DFT results

RuFeSi [#63], Co dopant on a Fe site (Co_Fe), 8.33% Co by HSE06 -> density of electronic states g(E) within roughly 0.4 eV on either side of the Fermi level 0.254 states/eV per atom, spin polarization around the Fermi energy -0.32 %, total spin magnetic moment of the cell 38.03 μ_B, largest local magnetic moment (spin contribution) 3.194 μ_B